Calculated properties

NSc₆Sn₂ (Fm-3m); r2SCAN; max. atomic moment 0.34 μ_B; Js 0.29 T; spin polarization ratio at the Fermi energy (absolute value) 58 %; energy of the lowest non-ferromagnetic order relative to the ferromagnetic state 16 meV per magnetic atom
HfTaC (P3m1); r2SCAN (remark: the magnetic order is undecided); max. atomic moment 0.06 μ_B; Js 0.09 T; spin polarization ratio at the Fermi energy (absolute value) 26 %
CoMn₃Ni₂ (P4/mmm); r2SCAN; max. atomic moment 3.67 μ_B; Js 2.24 T; spin polarization ratio at the Fermi energy (absolute value) 91 %; energy of the lowest non-ferromagnetic order relative to the ferromagnetic state 121 meV per magnetic atom
N₂OSc₆ (P-3m1); r2SCAN; max. atomic moment 0.15 μ_B; Js 0.00 T; spin polarization ratio at the Fermi energy (absolute value) 0.00 %; energy of the lowest non-ferromagnetic order relative to the ferromagnetic state -8 meV per magnetic atom
CoReV₂ (P4/mmm); r2SCAN (remark: the magnetic order is undecided); max. atomic moment 1.58 μ_B; Js 0.00 T; spin polarization ratio at the Fermi energy (absolute value) 0.00 %; energy of the lowest non-ferromagnetic order relative to the ferromagnetic state -1 meV per magnetic atom
Mn2Fe3Si (P4/nmm); r2SCAN; max. atomic moment 3.21 μ_B; Js 1.09 T; spin polarization ratio at the Fermi energy (absolute value) 0.00 %
ThCuSn (P63/mmc); r2SCAN+rVV10 (remark: the magnetic order is undecided); max. atomic moment 0.14 μ_B; Js 0.07 T; spin polarization ratio at the Fermi energy (absolute value) 50 %; energy of the lowest non-ferromagnetic order relative to the ferromagnetic state 2 meV per magnetic atom
CuSn₃Ti₅ (P6₃/mcm); r2SCAN+rVV10; max. atomic moment 0.63 μ_B; Js 0.17 T; spin polarization ratio at the Fermi energy (absolute value) 9 %; energy of the lowest non-ferromagnetic order relative to the ferromagnetic state 6 meV per magnetic atom
Fe₄Sb₄Ta₃Ti (P-43m); r2SCAN; max. atomic moment 0.69 μ_B; Js 0.00 T; spin polarization ratio at the Fermi energy (absolute value) 0.00 %
BiNi₂Sc₅ (P4/mmm); r2SCAN+rVV10; max. atomic moment 0.78 μ_B; Js 0.19 T; spin polarization ratio at the Fermi energy (absolute value) 14 %; energy of the lowest non-ferromagnetic order relative to the ferromagnetic state 35.4 meV per magnetic atom
Al₂O₄V (P4₁22); r2SCAN; max. atomic moment 2.04 μ_B; Js 0.00 T; energy of the lowest non-ferromagnetic order relative to the ferromagnetic state -313 meV per magnetic atom
Al₅HfNi₃Ta₃ (Cm); r2SCAN (remark: the magnetic order is undecided); max. atomic moment 0.43 μ_B; Js 0.13 T; spin polarization ratio at the Fermi energy (absolute value) 12 %; energy of the lowest non-ferromagnetic order relative to the ferromagnetic state 2 meV per magnetic atom
YHf7TaAl3 (P4mm); r2SCAN (remark: the magnetic order is undecided); max. atomic moment 0.11 μ_B; Js 0.03 T; spin polarization ratio at the Fermi energy (absolute value) 1 %; energy of the lowest non-ferromagnetic order relative to the ferromagnetic state 1.2 meV per magnetic atom
Mo2Ni3P (Fd-3m); r2SCAN (remark: the magnetic order is undecided); max. atomic moment 0.13 μ_B; Js 0.09 T; spin polarization ratio at the Fermi energy (absolute value) 25 %; energy of the lowest non-ferromagnetic order relative to the ferromagnetic state 1 meV per magnetic atom